Simulation summary

gaseous NI⁺, doublet, cation of: nitrogen monoiodide by ωB97X-D3(BJ) -> N–I distance 1.848 Å